DFT results

With r²SCAN, with independent particles, we obtain for Hf$_2$TaPt$_6$ [Cmcm] (gap: HSE06) a layer thickness d (OD = 3, λ = 193 nm) of 40 nm, a 193 nm refractive index (RI) of the film of 1.65 and a thin-film extinction coefficient (k) at λ = 193 nm of 2.69. Calculations on LiNbIrGa [F$\bar{4}$3m] with r²SCAN+rVV10 yield a net magnetization of 0.0 μB/atom.